Calculated properties

Formula & Symmetry & Case & Theory & Remark & Result \\
\hline
Na2PtCuAl4Ge2 & No. 99 & - & r2SCAN & - & shear modulus 36 GPa; Young's modulus 93 GPa \\
CaGe2O5 & No. 55 & nitrogen substituting for oxygen & r2SCAN, against HSE06's band edges & - & defect's donor level, below the conduction-band bottom 3.45 eV; depth of N's deepest level 2.27 eV; defect's acceptor level, above the valence-band top 2.60 eV \\
Li2Ru4Ga3 & No. 139 & - & r2SCAN+rVV10 & - & formation energy -0.07 eV per atom \\
ordered K0.5Na0.5ThMg2P2N & No. 99 & - & HSE06 & - & theoretical band gap 2.05 eV \\
NdP2 & No. 14 & - & r2SCAN & 4f moments left out & net magnetic moment 0.00 μB per atom \\
spinel ZnGa2O4 & Fd-3m & (100) surface & r2SCAN & - & ionization potential 6.34 eV \\
Sc2Te & P4/nmm & - & r2SCAN & the magnetic order is undecided & net magnetic moment 0.00 μB per atom \\
TiMn & No. 221 & - & r2SCAN & the magnetic order is undecided & largest atomic moment 2.53 μB; magnetisation 0.40 T; size of the spin polarisation at Fermi level 76 %; lead of parallel spins over the best other order 1 meV per magnetic atom \\
HgSnSCl2 & No. 63 & - & r2SCAN & - & net magnetic moment 0.00 μB per atom \\
WSi2O6 & No. 15 & start: HSE06 & G₀W₀@HSE06 & - & band gap by G0W0 from HSE06 3.04 eV; least direct gap within one spin by G0W0 from HSE06 3.04 eV; splitting of the conduction edge between the spins by G0W0 from HSE06 0.00 eV; splitting of the valence edge between the spins by G0W0 from HSE06 0.00 eV \\
CsYS2 & R-3m & gap: HSE06, wavelength: 589, thickness: 500 & r2SCAN+rVV10 with independent particles and HSE06's gap, at 589 nm & - & refractive index at 589 nm, if that lies below the direct gap 2.25; birefringence at 589 nm, if that lies below the direct gap 0.059 \\
Ni3CuZn4 & No. 25 & - & r2SCAN & - & density 8.83 g/cm³; energy above competing phases 16 meV/atom; cohesive energy 3.17 eV/atom; states at Fermi level 0.38 per eV per atom \\
ZnAl3GeN5 & No. 20 & - & r2SCAN & - & density 4.46 g/cm³; energy above competing phases 18 meV/atom; cohesive energy 5.10 eV/atom \\
La9Pt26B10 & No. 107 & - & r2SCAN & - & bulk modulus 164 GPa \\
IrPt3Ge4 & No. 11 & - & r2SCAN & - & density 13.74 g/cm³; energy above competing phases 0 meV/atom; cohesive energy 5.42 eV/atom; states at Fermi level 0.25 per eV per atom \\
NaSr2LuHfO6 & Cc & - & r2SCAN & - & formation energy -3.18 eV per atom \\